DFT results

When RbAsH2 (Pmmn) is calculated with r2SCAN shifted to the HSE06 gap, the refractive index at long wavelengths is 1.81, the electronic permittivity is 3.28, the refractive index at 589 nm is 1.92, the birefringence at long wavelengths is 0.106, the birefringence at 589 nm is 0.215 and the onset of direct absorption at 1 per μm is 2.47 eV.
When Fr3CrH6 (Fm-3m, No. 225) is calculated with r2SCAN, the electron density of states mass is 1.0 m_e, the effective density of conduction states at 300 K is 2.7e+19 per cm³, the distance to the next conduction band of its spin is 0.56 eV, the hole density of states mass is 35 m_e, the effective density of valence states at 300 K is 5.2e+21 per cm³ and the distance to the next valence band of its spin is 0.00 eV.